{"compound": "HgMn3Te4", "space_group": "P-4m2, No. 115", "method": "r2SCAN+rVV10", "density [g/cm³]": 5.73, "energy above competing phases [meV/atom]": 24, "cohesive energy [eV/atom]": 3.08}
{"compound": "Cu2Mo2S5", "space_group": "P312, No. 149", "method": "r2SCAN+rVV10", "density [g/cm³]": 5.18, "energy above competing phases [meV/atom]": 55, "cohesive energy [eV/atom]": 4.64, "states at Fermi level [per eV per atom]": 0.10}
{"compound": "Sr3RhO5", "space_group": "P2_1/m, No. 11", "method": "r²SCAN", "density [g/cm³]": 5.53, "energy above competing phases [meV/atom]": 63, "cohesive energy [eV/atom]": 5.12, "states at Fermi level [per eV per atom]": 0.13}
{"compound": "GeTc2O6", "space_group": "P-31m, No. 162", "method": "r²SCAN", "density [g/cm³]": 6.80, "energy above competing phases [meV/atom]": 56, "cohesive energy [eV/atom]": 5.38}
{"compound": "Si(BF4)2F2", "space_group": "I-4m2, No. 119", "method": "r²SCAN", "density [g/cm³]": 2.01, "energy above competing phases [meV/atom]": 94, "cohesive energy [eV/atom]": 5.04}
{"compound": "Cu2TaO4", "space_group": "P-1, No. 2", "method": "r²SCAN", "density [g/cm³]": 6.69, "energy above competing phases [meV/atom]": 46, "cohesive energy [eV/atom]": 5.70}
{"compound": "Hf4O5H6", "space_group": "P2_1/m, No. 11", "method": "r²SCAN", "density [g/cm³]": 10.31, "energy above competing phases [meV/atom]": 12, "cohesive energy [eV/atom]": 5.65, "states at Fermi level [per eV per atom]": 0.01}
{"compound": "Mn2TiWO6", "space_group": "P2_1/c, No. 14", "method": "r2SCAN+U", "density [g/cm³]": 6.73, "energy above competing phases [meV/atom]": 82}
{"compound": "Nb4BeSi", "space_group": "P4/mcc, No. 124", "method": "r²SCAN", "density [g/cm³]": 7.26, "energy above competing phases [meV/atom]": 63, "cohesive energy [eV/atom]": 6.11, "states at Fermi level [per eV per atom]": 0.64}
{"compound": "Bi2SnSb2Se4", "space_group": "P-3m1, No. 164", "method": "optB86b-vdW", "density [g/cm³]": 6.96, "energy above competing phases [meV/atom]": 4, "states at Fermi level [per eV per atom]": 0.03}
{"compound": "RbCuO", "space_group": "Cmcm, No. 63", "system": "no spin", "method": "r2SCAN+U", "density [g/cm³]": 3.89}
{"compound": "MgIr2Zn5", "space_group": "Pmm2", "method": "r²SCAN", "density [g/cm³]": 10.02, "energy above competing phases [meV/atom]": 176, "cohesive energy [eV/atom]": 3.07, "states at Fermi level [per eV per atom]": 0.43}
{"compound": "TaCoRu2", "space_group": "Fm-3m, No. 225", "method": "r²SCAN", "density [g/cm³]": 12.87, "energy above competing phases [meV/atom]": 145, "cohesive energy [eV/atom]": 6.44}
{"compound": "ThTcCo", "space_group": "Imma", "method": "r²SCAN", "density [g/cm³]": 11.90, "energy above competing phases [meV/atom]": 15, "cohesive energy [eV/atom]": 5.75, "states at Fermi level [per eV per atom]": 0.75}
{"compound": "Hf3O5", "space_group": "Cc, No. 9", "method": "r²SCAN", "density [g/cm³]": 10.37, "energy above competing phases [meV/atom]": 69, "cohesive energy [eV/atom]": 7.66, "states at Fermi level [per eV per atom]": 0.08}
{"compound": "Ac2Cu2O5", "space_group": "Pbam, No. 55", "method": "r2SCAN+U", "density [g/cm³]": 9.14, "energy above competing phases [meV/atom]": -8}